First-principles data

tetragonal ZrCo2P2 [I4/mmm] was studied in DFT-PBEsol, where its magnetization M equals 0.2 μ_B/atom.

Within MS-B86bl, hexagonal ZrFe3B2 [P6/mmm] is found to have a magnetization M of 0.4 μ_B/atom.

a monoclinic LiFeSn2O6(001) slab [C2/c] (5.5 Å thick) was studied in r²SCAN+rVV10 (remark: not the ground state), where its magnetization M equals 0.5 μ_B/atom.

Within DFT-r2SCAN, a (001) film of NiCu (about 8 Å thick ({10-11} on the underlying hexagonal axes), with Pt for the outermost Cu) is found to have a magnetization M of 0.4 μ_B/atom.

Within DFT (LDA), a two-dimensional crystal of monoclinic MnTe2S6 [C2/m] (1-layer-thick film) is found to have a magnetization M of 0.3 μ_B/atom.

V3Se4 [C2/m] was studied in DFT-r2SCAN (remark: not the ground state; doubtful: it relaxed to a cell whose proportions differ from the given one's by over 8%), where its magnetization M equals 1.0 μ_B/atom.

Within DFT-r2SCAN, a tetragonal Fe3Al5(110) slab [P4/mmm] (8.3 Å thick) (remark: doubtful) is found to have a magnetization M of 0.4 μ_B/atom.

Within DFT (LDA), a slab cut parallel to the (100) plane of ZrCoPt2 (approximately 8 Å in thickness, {110}-oriented in the parent tetragonal frame, iridium in place of the outermost cobalt) is found to have a magnetization M of 0.1 μ_B/atom.

Within HSEsol, a tetragonal Co3Pt(100) slab [I4/mmm] (3.6 Å thick) (remark: doubtful: the cells may be in different spin or electronic states, so their differences needn't come from the stated change) is found to have a magnetization M of 1.6 μ_B/atom.

A slab cut parallel to the (110) plane of CoPtCuAl5 (thickness: approx. 8 Å) was studied in DFT-HSE06, where its magnetization M equals 0.1 μ_B/atom.

rhombohedral LaNiO3 [R-3c] was studied in DFT-r2SCAN, where its magnetization M equals 0.2 μ_B/atom.

an orthorhombic Cr5Co(100) slab [Cmmm] (5.9 Å thick) was studied in DFT-r2SCAN (remark: doubtful), where its magnetization M equals 0.6 μ_B/atom.